Computed values

1. Ag5Pb2O6 (P-31m), In substituting for Pb, 1 in 4: PBE density of states within about 0.4 eV of the Fermi level 0.070 states/eV per atom